DFT results

## ordinary near-interfacial Ge-Ge bond in atomistic model 2 of GeO₂ on a Ge(001) substrate, 0.3 Å into the Ge from interface 1, at a site bonded to 3 Ge + 1 O
TASK results
remark: one site in one model; one charge is only metastable; the same calculation in HSE06 missed its lab check
defect level (+2/0) above EV of germanium: -1.20 eV